Calculated properties

When a 2D form of tetragonal CdPbO₂ (P4mm) (1 layer) is calculated with rev-vdW-DF2, the energy of cleavage is 0.32 J m-2.

When a 2D form of rhombohedral gallium monosulfide (GaS) (R3̄m) (2 layers) is calculated with SevenNet-0+D3(BJ) (machine-learned potential), the energy of cleavage is 0.29 J m-2.